First-principles data

Task: estimate the DFT-r2SCAN result for W-site vanadium in tungsten semicarbide (W2C) (space group P-31m, trigonal).
Answer: QTAIM atomic charge q(V) 1.22 e, V site moment, m(V) 0 Bohr magnetons, relaxation volume -2.3 Å³ and closest V-C contact 2.05 Å

Q: What does DFT-r2SCAN give for vanadium interstitial migration in tantalum hemicarbide (Ta2C) (space group P-3m1, trigonal)?
A: The net atomic charge of V from Bader analysis, lowest-energy state is -0.40 e, the m_V, lowest-energy state is 0 Bohr magnetons, the relaxation volume Ω_rel of the lowest-energy state is 17.1 Å³, the shortest V–Ta interatomic distance in the most stable configuration is 2.37 Å and the shortest V–C interatomic distance in the most stable configuration is 2.39 Å.

Task: estimate the DFT-r2SCAN result for V migration by the vacancy mechanism in OsAl (space group Pm-3m) (starting from V on Os's site and a vacancy of Os, whose lowest pair has V moved to Al's site).
Answer: net Bader charge of the V atom in the transition state 1.11 e, local magnetic moment on V in the transition state 0 Bohr magnetons, transition-state relaxation volume 5.8 Å³, d_min(V-Os) at the TS 2.35 Å and d_min(V-Al) at the TS 2.73 Å

Q: What does DFT-r2SCAN give for vanadium diffusion by exchange with a vacancy in molybdenum monocarbide (MoC) (space group P-6m2, hexagonal) (on Mo's site, paired with a vacancy of Mo)?
A: The net atomic charge of V from Bader analysis, lowest-energy state is 1.50 e, the m_V, lowest-energy state is 0 Bohr magnetons, the relaxation volume Ω_rel of the lowest-energy state is -4.2 Å³ and the shortest V–C interatomic distance in the most stable configuration is 2.14 Å.

Q: What does DFT-r2SCAN give for interstitial V in amorphous Ru50Ti50 (relaxed from the largest voids, mean over sites) (remark: a learned potential made the glass)?
A: The Bader partial charge of vanadium at rest, not at the saddle point is 0.66 e, the V Bader volume at the local minimum is 11.6 Å³, the on-site magnetic moment of vanadium in its relaxed configuration is 0 Bohr magnetons and the shortest interatomic distance from V after relaxation is 2.36 Å.

Q: What does DFT-r2SCAN give for an additional atom of vanadium in dinickel silicide (Ni2Si) (space group Pnma, orthorhombic) (having taken the site of one Ni, which it pushed off)?
A: The QTAIM atomic charge q(V) is 1.10 e, the V site moment, m(V) is 1.50 Bohr magnetons, the relaxation volume is 22.5 Å³, the closest V-Si contact is 2.46 Å and the closest V-Ni contact is 2.59 Å.

Q: What does DFT-r2SCAN give for vanadium diffusion by exchange with a vacancy in AlSc (space group Pm-3m, cubic) (on Sc's site, paired with a vacancy of Sc)?
A: The net Bader charge of the V atom in the transition state is 0.22 e, the local magnetic moment on V in the transition state is 2.36 Bohr magnetons, the transition-state relaxation volume is -8.6 Å³, the d_min(V-Al) at the TS is 2.75 Å and the d_min(V-Sc) at the TS is 3.06 Å.

Task: estimate the r2SCAN on r2SCAN+rVV10 geometries result for a V atom (in C6H14O3V; bonded to 3 O, and to 2 O of the surface) of the adsorbed product of the step O-H* + VO(OiPr)3 → O-VO(OiPr)2* + iPrOH on HfO2(-111) (monoclinic, hydroxylated, 2.3 terminal OH nm⁻² + 2.3 bridging OH nm⁻²) (coverage 0.76 per nm²) (remark: the product may have lower forms).
Answer: atoms-in-molecules (AIM) charge on V in the ground state 2.21 e

Task: estimate the DFT-r2SCAN result for interstitial V in amorphous Zr41Si11N48 (relaxed from the largest voids, mean over sites) (remark: a learned potential made the glass).
Answer: net Bader charge on V at the saddle point of the lowest-barrier jump 1.08 e, Bader volume of V at the saddle point of the lowest-barrier hop 12.8 Å³, V magnetic moment at the saddle point of the easiest hop 2.20 Bohr magnetons and distance from V to its nearest atom at the easiest hop's saddle 2.03 Å